We ran r2SCAN meta-GGA on Sc2RhSb [Cmcm] and found that its magnetic moment is 0.00 μ_B/atom. We ran r²SCAN+U on MgPdV2O6 [C2/c] and found that its magnetic moment is 0.00 μ_B/atom. We ran r2SCAN meta-GGA on SrCuScF6 [C2/m] and found that its magnetic moment is 0.00 μ_B/atom. When LiIn<sub>4</sub>GeBi<sub>3</sub> [P-43m] is calculated with r²SCAN+rVV10, the magnetic moment is 0.00 μ_B/atom. We ran r²SCAN+U+rVV10 on TiBiSiO<sub>5</sub> [P4/nmm] (remark: the magnetic order is undecided) and found that its magnetic moment is 0.12 μ_B/atom. When La8Cu8MnO17 [P3m1] is calculated with r²SCAN+U, the magnetic moment is 0.00 μ_B/atom. We ran r2SCAN meta-GGA on AlCo<sub>2</sub>W<sub>3</sub> [P4/mmm] and found that its magnetic moment is 0.00 μ_B/atom. We ran r2SCAN meta-GGA on NaAgCuAuS2 [Pbcm] and found that its magnetic moment is 0.00 μ_B/atom.